DFT results

Compound & Symmetry & Case & Method & Remark & γ$_{surf}$ [J m⁻²] \\
\hline
Nb$_{4}$CrN$_{5}$ & I4/m, no. 87 & (100) surface, 10.3 Å slab & MACE-MPA-0 (machine-learned potential) & - & 1.09 \\
ZrNi$_{5}$Al$_{4}$ & P4/mmm, no. 123 & (110) surface, 4.1 Å slab & EAM (force field) & - & 1.34 \\
Ba$_{6}$IrO$_{2}$ & C2/m, no. 12 & (010) surface, 4.4 Å slab & DFT (r2SCAN) & - & 0.34 \\
RhPt$_{2}$Pd$_{8}$ & C2/m, no. 12 & (001) surface, 11.8 Å slab & BLYP & doubtful: it includes the strain energy of another functional's geometry & 1.31 \\